First-principles data

[DFT-r2SCAN] Zr grain boundary diffusion along the Σ9 (221)[1-10] symmetric tilt boundary in fcc Cu (remark: this method missed its lab check): relative stability of substitutional Zr (energy above the lowest-energy Zr state there) = 0.20 eV, relative stability of the Zr_Cu–V_Cu pair (energy above the most stable Zr state there) = 0.00 eV, energy penalty for Zr as an interstitial or interstitialcy relative to its most stable state there = 1.00 eV
[DFT-PBEsol] diffusion of Zr along the (11-21)[1-100] symmetric tilt GB in hcp Ru (remark: the same calculation in r2SCAN missed its lab check): relative stability of substitutional Zr (energy above the lowest-energy Zr state there) = 0.00 eV, relative stability of the Zr_Ru–V_Ru pair (energy above the most stable Zr state there) = 1.36 eV